We ran evGW0@r2SCAN on KAuTe2 in No. 127 and found that its calculated widest gap near the Fermi level is 1.850 eV and its calculated gap between filled and empty levels is 1.850 eV.

When Ga5AlN5As in P3 is calculated with r²SCAN, the calculated widest gap near the Fermi level is 1.739 eV and the calculated gap between filled and empty levels is 1.739 eV.

We ran SCAN0 on a substitutional Au impurity at the Ag site in Ag2HgSnSe2Te2 in No. 5 (1 in every 8 substituted) and found that its calculated widest gap near the Fermi level is 1.044 eV and its calculated gap between filled and empty levels is 1.044 eV.

When a substitutional Sb impurity at the Te site in FrTe in No. 55 (1 in every 16 substituted) is calculated with HSE, the calculated widest gap near the Fermi level is 0.890 eV, the calculated gap between filled and empty levels is 0.890 eV, the net spin moment of the cell is 1 μB and the largest spin moment on one atom is 0.438 μB.